DFT results

Within GFN1-xTB (tight binding), CaMgTi4O8 [Amm2] is found to have a bulk modulus of 147 GPa. Within PBEsol, Sr₃Sc₄O₉ [R3] is found to have a bulk modulus of 132 GPa. Within PBEsol, HfW₂C₂ [Immm] is found to have a bulk modulus of 234 GPa. Li₂Ba₂SbAs [P6̄m2] was studied in PET-OMat-S+D3(BJ) (machine-learned potential), where its bulk modulus equals 35 GPa.